## Sc5Ru4Au (space group P4/mmm)
DFT (PBEsol) results
formation energy: -0.62 eV/atom

## Ba2LaTaO6 (space group R-3), Re substituting for Ta, 1 in 4
HLE17 results
net spin moment of the cell: 2 μB
largest spin moment on one atom: 1.542 μB